{"formula": "copper", "sg": "Fm-3m", "case": "interstitial boron (B_i) diffusion, rate-limiting transition state for 3D diffusion, B adjacent to 6 Cu", "xc": "r²SCAN", "vibrational quantum of B for the lower of two modes orthogonal to the reaction coordinate (rigid host) [meV]": 52, "ħω of B (stiffer of two modes perpendicular to the path, fixed host) [meV]": 109}